When Ag2ZnP2O7 (P42/mnm) is calculated with DFT-r2SCAN, the mass density is 4.81 g/cm3, the signed distance to the hull of all other phases (positive above) is 19 meV per atom and the E_coh per atom is 4.58 eV/atom.